DFT results

zinc-blende InP (F-43m), O on P's site
functional: HSE06 hybrid DFT
remark: not converged with the cell's size; this method missed its lab check on levels
no-phonon line energy for hole trapping by the defect in charge state 0: 0.99 eV
Franck–Condon shift for hole capture at charge 0: 0.16 eV
mean phonon energy Eph for capture of a hole by the 0 charge state: 26 meV
lower-bound Huang-Rhys factor for capture of a hole by the defect with charge 0: 6.1
crossing-point barrier for nonradiative multiphonon hole capture by the center in charge state 0: 1.10 eV
free-to-bound emission peak (radiative hole capture, initial q = 0): 0.83 eV

HfZrO4 (Cmmm), Co on Zr's site
functional: HSE06 hybrid DFT
remark: this method missed its lab check on levels
ZPL energy for electron capture by the -1 charge state: 3.43 eV
relaxation energy for electron capture in charge state -1: 1.14 eV
average vibrational quantum for electron capture by a centre of charge -1: 72 meV
lower bound to the Huang-Rhys S factor for electron capture at a centre in charge state -1: 15.8
configuration-coordinate crossing-point barrier for electron capture by the -1 charge state: 1.15 eV
emission maximum assuming radiative electron capture by a center of charge -1: 2.29 eV

ferroelectric LiNbO3 (R3c), Sn substituting for Nb
functional: DD-RSH-CAM
remark: a charge may not be stable; this method missed its lab check on levels
ZPL energy for electron capture by the 0 charge state: 4.28 eV
relaxation energy for electron capture in charge state 0: 1.70 eV
average vibrational quantum for electron capture by a centre of charge 0: 55 meV
lower bound to the Huang-Rhys S factor for electron capture at a centre in charge state 0: 31.1
configuration-coordinate crossing-point barrier for electron capture by the 0 charge state: 0.98 eV
emission maximum assuming radiative electron capture by a center of charge 0: 2.58 eV

cristobalite-like GeSe2 (I-42d), Cr substituting for Ge
functional: HSE06 hybrid DFT
remark: this method missed its lab check on levels
ZPL energy for electron capture by the 0 charge state: 1.54 eV
relaxation energy for electron capture in charge state 0: 0.43 eV
average vibrational quantum for electron capture by a centre of charge 0: 22 meV
lower bound to the Huang-Rhys S factor for electron capture at a centre in charge state 0: 19.9
configuration-coordinate crossing-point barrier for electron capture by the 0 charge state: 0.71 eV
emission maximum assuming radiative electron capture by a center of charge 0: 1.11 eV

rutile TiO2 (P4_2/mnm), Pd interstitial defect
functional: r²SCAN with HSE06 band edges
remark: a lower state may be missing; a charge may not be stable
no-phonon line energy for hole trapping by the defect in charge state +3: 1.79 eV
Franck–Condon shift for hole capture at charge +3: 0.93 eV
mean phonon energy Eph for capture of a hole by the +3 charge state: 63 meV
lower-bound Huang-Rhys factor for capture of a hole by the defect with charge +3: 14.7
crossing-point barrier for nonradiative multiphonon hole capture by the center in charge state +3: 0.20 eV
emission bandwidth at room temperature for hole capture by a center of charge +3: 0.62 eV

ZnInGaO4 (R3m), Ir on Ga's site
functional: r²SCAN with HSE06 band edges
ZPL energy for electron capture by the +2 charge state: 1.95 eV
relaxation energy for electron capture in charge state +2: 0.61 eV
average vibrational quantum for electron capture by a centre of charge +2: 67 meV
lower bound to the Huang-Rhys S factor for electron capture at a centre in charge state +2: 9.1
configuration-coordinate crossing-point barrier for electron capture by the +2 charge state: 0.73 eV
FWHM at room temperature of the luminescence from electron capture by a centre of charge +2: 0.52 eV

2H-WSe2 (P6_3/mmc), Sn substituting for Se
functional: DD-RSH-CAM
ZPL energy for electron capture by the 0 charge state: 0.84 eV
relaxation energy for electron capture in charge state 0: 0.13 eV
average vibrational quantum for electron capture by a centre of charge 0: 19 meV
lower bound to the Huang-Rhys S factor for electron capture at a centre in charge state 0: 7.0
configuration-coordinate crossing-point barrier for electron capture by the 0 charge state: 0.95 eV
emission maximum assuming radiative electron capture by a center of charge 0: 0.71 eV

h-BN (P6_3/mmc), Zn substituting for B
functional: HSE06 hybrid DFT
remark: not checked against measurements
ZPL energy for electron capture by the 0 charge state: 3.60 eV
relaxation energy for electron capture in charge state 0: 0.56 eV
average vibrational quantum for electron capture by a centre of charge 0: 129 meV
configuration-coordinate crossing-point barrier for electron capture by the 0 charge state: 4.10 eV
emission maximum assuming radiative electron capture by a center of charge 0: 3.04 eV
FWHM at room temperature of the luminescence from electron capture by a centre of charge 0: 0.64 eV

MgO, Bi substituting for Mg
functional: r²SCAN with HSE06 band edges
remark: an unsure finite-size correction
ZPL energy for electron capture by the +2 charge state: 4.85 eV
relaxation energy for electron capture in charge state +2: 1.08 eV
average vibrational quantum for electron capture by a centre of charge +2: 88 meV
lower bound to the Huang-Rhys S factor for electron capture at a centre in charge state +2: 12.2
configuration-coordinate crossing-point barrier for electron capture by the +2 charge state: 3.30 eV
FWHM at room temperature of the luminescence from electron capture by a centre of charge +2: 0.75 eV

1T-HfS2, Nb substituting for Hf
functional: HSE06 hybrid DFT
remark: this method missed its lab check on levels
no-phonon line energy for hole trapping by the defect in charge state 0: 0.99 eV
Franck–Condon shift for hole capture at charge 0: 0.34 eV
mean phonon energy Eph for capture of a hole by the 0 charge state: 36 meV
lower-bound Huang-Rhys factor for capture of a hole by the defect with charge 0: 9.4
crossing-point barrier for nonradiative multiphonon hole capture by the center in charge state 0: 0.32 eV
free-to-bound emission peak (radiative hole capture, initial q = 0): 0.66 eV

rutile MgF2 (P4_2/mnm), N substituting for F
functional: HSE06 hybrid DFT
no-phonon line energy for hole trapping by the defect in charge state -1: 6.20 eV
Franck–Condon shift for hole capture at charge -1: 1.72 eV
mean phonon energy Eph for capture of a hole by the -1 charge state: 61 meV
lower-bound Huang-Rhys factor for capture of a hole by the defect with charge -1: 28.0
crossing-point barrier for nonradiative multiphonon hole capture by the center in charge state -1: 2.93 eV
free-to-bound emission peak (radiative hole capture, initial q = -1): 4.49 eV

4H-SiC (P6_3mc), Nb substituting for Si, at the 2a Wyckoff position with 4 C nearest neighbours, average distance 1.88 Å
functional: HSE06 hybrid DFT
no-phonon line energy for hole trapping by the defect in charge state 0: 2.09 eV
Franck–Condon shift for hole capture at charge 0: 0.37 eV
mean phonon energy Eph for capture of a hole by the 0 charge state: 86 meV
lower-bound Huang-Rhys factor for capture of a hole by the defect with charge 0: 4.3
crossing-point barrier for nonradiative multiphonon hole capture by the center in charge state 0: 2.01 eV
free-to-bound emission peak (radiative hole capture, initial q = 0): 1.72 eV